DFT results

Al₅InSb₆ (Pm), neutral In vacancy defect (VIn), simulation box of 48 atoms; DFT-LDA (remark: doubtful); M_tot per cell: 0.000 μ_B; max. atomic spin moment ms: 0.000 μ_B
MnNa₂TeO₆ (R3), F atom occupying an O lattice site (FO) (3-fold site), 1-in-24 replacement; DD-r2SCANH; calculated largest energy gap near the Fermi level: 3.739 eV; calculated ε(lowest unoccupied) − ε(highest occupied): 3.739 eV; M_tot per cell: 13 μ_B; max. atomic spin moment ms: 3.534 μ_B
W₆Ta₅Ti (001) surface (Immm), 20.3-Å-thick slab; DFT (r2SCAN); mean distance to the closest neighbouring atom: 2.755 Å; separation of the film's two opposite outermost atomic planes: 18.11 Å; smallest interatomic separation: 2.705 Å
Sn₃InPd₄Ba₂ (P4̄m2), neutral In on the Pd site (InPd) (site 3 of 3), vs. pure elements, 30 atoms/cell; DFT (PBEsol); defect formation enthalpy ΔHf: 0.69 eV
AgAuCaSr (F4̄3m); DFT (r2SCAN); C44: 15.66 GPa; ν (Hill average): 0.331; polycrystalline longitudinal sound velocity: 3.050 km/s; transverse sound velocity vt of the polycrystalline aggregate: 1.534 km/s; θD from elastic constants: 172.2 K
MnCu₃LiSe₄ (P4̄3m), neutral Li vacancy defect (VLi), simulation box of 36 atoms; DFT (PBEsol); density of states N(E) averaged over approximately EF ± 0.4 eV: 0.439 states/eV per atom; spin polarization near the Fermi level: 82.80 %; M_tot per cell: 11 μ_B; max. atomic spin moment ms: 2.905 μ_B
BiBa₂SbO₆ (R3̄), P atom occupying a Bi lattice site (PBi), 1-in-4 replacement; DFT (r2SCAN); lattice parameter a: 6.042 Å; cell parameter along the c axis: 14.84 Å; mean distance between the dopant and its 6 nearest neighbours: 2.263 Å; change in average atomic volume: -0.499 %
Au₂ScSi (001) surface (Cmcm), 13.9-Å-thick slab; MACE-MPA-0 (machine-learned potential); specific surface energy: 1.34 J/m2
CaUO₄ (calcium monouranate) (R3̄m); DFT (r2SCAN) (remark: doubtful); conduction-band effective mass: 3.56 m₀
TiHf₃Te₈ (R3̄m); HISS; density of states N(E) averaged over approximately EF ± 0.4 eV: 0.117 states/eV per atom
Sc3RhCo2Ge3 (Amm2); DFT (PBEsol); θD from elastic constants: 449.4 K
MnSrSb₂ (101) surface (P4/nmm), 12.2-Å-thick slab; hybrid DFT (HSE06) (remark: not the ground state); total magnetic moment per atom: 1.09 Bohr magnetons per atom
AgYTe₂O₈ (I4̄), vanadium atom occupying a Te lattice site (site 1 of 2), 1-in-8 replacement; r2SCAN+D3(BJ)-ATM (remark: doubtful); substitution energy E_sub: -4.55 eV
Al₂Ni₂PtCo (110) surface (P4mm), 4.0-Å-thick slab; DFT (r2SCAN); total magnetic moment per atom: 0.36 Bohr magnetons per atom
InHf₆Sb (Pm3̄), Pb atom occupying a Sb lattice site (PbSb), 1-in-4 replacement; DFT (r2SCAN); substitution energy E_sub: 0.91 eV
MgScHf (P4/nmm); WC; density of states N(E) averaged over approximately EF ± 0.2 eV: 0.910 states/eV per atom